Calculated properties

With r²SCAN, we obtain for FeTaO₄ [I4̄m2] (-3.6% equibiaxial strain in (001), other strain components zero) a highest Γ-point phonon frequency of the simulation cell of 1061 cm-1, an E(ε) − E(0) of 56.34 meV atom⁻¹ and a mean in-plane stress (negative in compression) of -22.12 GPa.

With PBE0, we obtain for TiSnO₄ [Cmmm] a highest Γ-point phonon frequency of the simulation cell of 802.2 cm-1.

With GGA-PBEsol, we obtain for Cd₇S₄TeSe₂ [Cm] a highest Γ-point phonon frequency of the simulation cell of 285.5 cm-1 and a formation energy referenced to the Imm2 phases of Cd₇S₄Se₃ and Cd₇S₄Te₃ of 1.408 meV atom⁻¹.

Calculations on Zn₂SnSiSbP₃ [P1] with HSE yield a highest Γ-point phonon frequency of the simulation cell of 459.2 cm-1 and a formation energy referenced to the I4̄ phases of Zn₂SnSiP₄ and Zn₂SnSiSb₄ of 39.07 meV atom⁻¹.

With HSE, we obtain for Cu₂FeBr₄ [I4̄2m] a highest Γ-point phonon frequency of the simulation cell of 243.7 cm-1 and a largest atomic spin magnetic moment of 3.627 μB.

Calculations on MgGdSc₂Pt₂ [C2/m] with MACE-MPA-0 (machine-learned potential) yield a highest Γ-point phonon frequency of the simulation cell of 269.6 cm-1.

Calculations on Sr2SnSiGe [Pm] with PET-OMat-S (machine-learned potential) yield a highest Γ-point phonon frequency of the simulation cell of 297.8 cm-1 and a formation energy referenced to the Cmmm phases of Sr₂SnGe₂ and Sr₂SnSi₂ of 6.137 meV atom⁻¹.

Calculations on CdInPSe [R3m] with HISS yield a highest Γ-point phonon frequency of the simulation cell of 353.6 cm-1.

With r²SCAN, we obtain for Zn₂SnSiAs₄ [I4̄] a highest Γ-point phonon frequency of the simulation cell of 375.8 cm-1.

Calculations on Au₂In₂Te₃Se [P1] with r²SCAN yield a highest Γ-point phonon frequency of the simulation cell of 193.7 cm-1 and a formation energy referenced to the P1 phases of AuInTe₂ and AuInSe₂ of 14.94 meV atom⁻¹.

Calculations on InGa₂N₂As [Cm] with PET-OMat-S (machine-learned potential) yield a highest Γ-point phonon frequency of the simulation cell of 560.1 cm-1 and a formation energy referenced to the Imm2 phases of In₃N₂As and Ga₃N₂As of 1.886 meV atom⁻¹.

Calculations on Sc₆Zn₂CO [Fm3̄m] with AM05 yield a highest Γ-point phonon frequency of the simulation cell of 565.7 cm-1.

Calculations on Mg₄Ga₄PN₃ [I4mm] with PET-OMAD-S (machine-learned potential) yield a highest Γ-point phonon frequency of the simulation cell of 711.1 cm-1.

With r²SCAN+D3(BJ), we obtain for LaBr₃ [Cmcm] a highest Γ-point phonon frequency of the simulation cell of 163.2 cm-1.

Calculations on 2H-Ag with SevenNet-l3i5 (machine-learned potential) yield a highest Γ-point phonon frequency of the simulation cell of 149.8 cm-1.

Calculations on h-BN-type ZnO with r²SCAN yield a highest Γ-point phonon frequency of the simulation cell of 540.1 cm-1.